Within harmonic transition-state theory on rev-vdW-DF2, the elementary step hfac* + NH₃* → H(hfac)* + NH₂* over Ir(111) (Hhfac: hexafluoroacetylacetone (enol), hfac: hexafluoroacetylacetonate) (remark: this method missed its lab check on barriers) is found to have a log10 of the reverse rate coefficient in s⁻¹ per surface site at 300 °C, for unit coverages of the reacting species of 9.5.
CH₂OH_ads → CHOH_ads + H_ads on silicon-terminated tetragonal WSi₂(112) was studied in harmonic transition-state theory on RPBE//rev-vdW-DF2 (remark: the surface itself rearranges), where its log10 of the reverse rate coefficient in s⁻¹ per surface site at 300 °C, for unit coverages of the reacting species equals 1.5.
Within harmonic transition-state theory on optB88-vdW//rev-vdW-DF2, the reaction H2* → 2 H* on Ru(0001) precovered with 1.9 dmpd per nm² (1.59 nm² cell, dmpd: 2,4-dimethylpentadienyl) (remark: the same calculation in rev-vdW-DF2 missed its lab check on clean surfaces' barriers) is found to have a log10 of the reverse rate coefficient in s⁻¹ per surface site at 300 °C, for unit coverages of the reacting species of 7.9 and a log10 of the reactive sticking probability at 300 °C, assuming no blocking by the layer of -0.3.
Within harmonic transition-state theory on r2SCAN+rVV10//rev-vdW-DF2, splitting of chemisorbed CH₃CHCHC into adsorbed CH₃CCHC and a hydrogen adatom on Al-terminated θ-CuAl₂(001) (remark: the same calculation in rev-vdW-DF2 missed its lab check on barriers; the surface itself rearranges) is found to have a log10 of the reverse rate coefficient in s⁻¹ per surface site at 300 °C, for unit coverages of the reacting species of 7.0.
the conversion of adsorbed Mo(NH₂)I to adsorbed Mo(HI)(NH) on Mo/N-terminated β-Mo₂N(001) was studied in harmonic transition-state theory on r2SCAN+rVV10//rev-vdW-DF2 (remark: the same calculation in rev-vdW-DF2 missed its lab check on barriers; a lower path, on which other bonds change too, may exist; the barrier may be too low, as DFT didn't follow the whole path), where its log10 of the reverse rate constant in s⁻¹ at 300 °C equals 5.0.
the reaction MoO2(CH3C(O)CC(CH3)O)(acac)* → MoO2(acac)* + CH3C(O)CC(CH3)O* on Mo(110) (acac: acetylacetonate) was studied in harmonic transition-state theory on r2SCAN+rVV10//rev-vdW-DF2 (remark: the same calculation in rev-vdW-DF2 missed its lab check on barriers; the barrier may be too low, as DFT didn't follow the whole path; the barrier may be far too high, as the path may not begin at the reactant's lowest pose), where its log10 of the reverse rate coefficient in s⁻¹ per surface site at 300 °C, for unit coverages of the reacting species equals -2.3.
Within harmonic transition-state theory on optB88-vdW//rev-vdW-DF2, dissociation of adsorbed PF₃ into PF₂* and F* on Al-terminated RuAl(100) (remark: the same calculation in rev-vdW-DF2 missed its lab check on barriers; the saddle has no imaginary mode on a rigid slab) is found to have a log10 of the reverse rate coefficient in s⁻¹ per surface site at 300 °C, for unit coverages of the reacting species of 8.5 and a log10 of the reactive sticking coefficient at 300 °C of 0.0.
Within harmonic transition-state theory on RPBE//rev-vdW-DF2, NH₃(ad) + O(ad) → NH₂(ad) + OH(ad) on IrSi(011) (Si termination, b < a < c) (remark: the saddle is mainly another motion than the bond's breaking) is found to have a log10 of the reverse rate coefficient in s⁻¹ per surface site at 300 °C, for unit coverages of the reacting species of 1.6.
Within harmonic transition-state theory on rev-vdW-DF2, the reaction PH* → H* + P* on Si-terminated hexagonal MoSi2(10-11) (remark: this method missed its lab check on barriers) is found to have a log10 of the reverse rate coefficient in s⁻¹ per surface site at 300 °C, for unit coverages of the reacting species of 6.7.
Within harmonic transition-state theory on RPBE//rev-vdW-DF2, the elementary step Si₂H₆(ad) → SiH₃SiH₂(ad) + H(ad) on acac-modified Rh(111) (ligand density 1.9 nm⁻²) (1.57 nm² cell, acac: acetylacetonate) (remark: a bond is so stretched that an adsorbate may be little more than its pieces; an adsorbed state may be short-lived; the saddle is mainly another motion than the bond's breaking) is found to have a log10 of the reverse rate coefficient in s⁻¹ per surface site at 300 °C, for unit coverages of the reacting species of -24.1.
the ScSi(010) surface reaction cyclo[C(CH₃)(SiI₃)CHCHCHCH](ad) → cyclo[C(CH₃)(SiI₂)CHCHCHCH](ad) + I(ad) (Sc/Si-terminated, axis convention c < a < b) was studied in harmonic transition-state theory on r2SCAN+rVV10//rev-vdW-DF2 (remark: the same calculation in rev-vdW-DF2 missed its lab check on barriers; a pose with a barely broken bond is lower; the program warned about an electronic state; it probably has a faster way to split; no saddle, as the path falls straight to the products; a reactant or product has no intact minimum), where its log10 of the reverse rate coefficient in s⁻¹ per surface site at 300 °C, for unit coverages of the reacting species equals 2.2.
Within harmonic transition-state theory on rev-vdW-DF2, Al–amidinate bond cleavage on Al/Co-terminated CoAl(110) (Al(iPr-amd)Cl₂* → AlCl₂* + iPr-amd*) (iPr-amd: N,N'-diisopropylacetamidinate) (remark: this method missed its lab check on barriers) is found to have a log10 of the reverse rate coefficient in s⁻¹ per surface site at 300 °C, for unit coverages of the reacting species of 11.3 and a log10 of the reactive sticking coefficient at 300 °C of 0.0.
the splitting of adsorbed C2 into 2 adsorbed carbon atoms on the silicon-terminated (101̄2) face of TaSi₂ was studied in harmonic transition-state theory on rev-vdW-DF2 (remark: this method missed its lab check on barriers; the surface itself rearranges; the saddle has no imaginary mode on a rigid slab), where its log10 of the reverse rate coefficient in s⁻¹ per surface site at 300 °C, for unit coverages of the reacting species equals 6.0.
dissociation of adsorbed Ti(CH₃) into Ti(CH₂)* and H* on Al-terminated Al₃Ti(110) was studied in harmonic transition-state theory on r2SCAN+rVV10//rev-vdW-DF2 (remark: the same calculation in rev-vdW-DF2 missed its lab check on barriers; the program warned about an electronic state; the barrier may be too low, as DFT didn't follow the whole path), where its log10 of the reverse rate coefficient in s⁻¹ per surface site at 300 °C, for unit coverages of the reacting species equals 6.3.
Within harmonic transition-state theory on r2SCAN+rVV10//rev-vdW-DF2, the reaction Ti(CH3)2(Cp)* → Ti(CH3)2* + (Cp)* on Si-terminated C54-TiSi2(111) (remark: the same calculation in rev-vdW-DF2 missed its lab check on barriers; the surface itself rearranges; the path may rise further; only an estimate, as no saddle converged) is found to have a log10 of the reverse rate coefficient in s⁻¹ per surface site at 300 °C, for unit coverages of the reacting species of 6.0.
the reaction Ti(CH3CH(CH2)CH3)Cl3* + H* → TiCl3* + CH3CH(CH3)CH3* on Al-terminated γ-TiAl(110) was studied in harmonic transition-state theory on RPBE//rev-vdW-DF2 (remark: may include the slab's own magnetism; a much lower path may exist), where its log10 of the reverse rate coefficient in s⁻¹ per surface site at 300 °C, for unit coverages of the reacting species equals -0.9.
the reaction step Ta(NH)Cl₄(ad) → Ta(HCl)NCl₃(ad) over ε-TaN(101̄1) with nitrogen termination was studied in harmonic transition-state theory on optB88-vdW//rev-vdW-DF2 (remark: the same calculation in rev-vdW-DF2 missed its lab check on barriers; the barrier may be too low, as DFT didn't follow the whole path; the barrier may be far too high, as the path may not begin at the reactant's lowest pose), where its log10 of the reverse rate constant in s⁻¹ at 300 °C equals 0.2.
Within harmonic transition-state theory on r2SCAN+rVV10//rev-vdW-DF2, the fragmentation of adsorbed Al(CH₃O)I into AlI and CH₃O adspecies on Al-terminated Al₃Ta(110) (remark: the same calculation in rev-vdW-DF2 missed its lab check on barriers; the surface itself rearranges; the saddle has no imaginary mode on a rigid slab) is found to have a log10 of the reverse rate coefficient in s⁻¹ per surface site at 300 °C, for unit coverages of the reacting species of 12.9.
Within harmonic transition-state theory on RPBE//rev-vdW-DF2, the decomposition of adsorbed Al(acac)I2 to adsorbed Al(acac)I plus one I adatom on the Al/Ni termination of NiAl(110) (acac: acetylacetonate) is found to have a log10 of the reverse rate coefficient in s⁻¹ per surface site at 300 °C, for unit coverages of the reacting species of -7.3 and a log10 of the reactive sticking coefficient at 300 °C of -22.2.
the reaction H2O2* → OOH* + H* on W(110) was studied in harmonic transition-state theory on RPBE//rev-vdW-DF2 (remark: probably too high; only an estimate, as no saddle converged; a reactant or product has no intact minimum), where its log10 of the reverse rate coefficient in s⁻¹ per surface site at 300 °C, for unit coverages of the reacting species equals 8.5.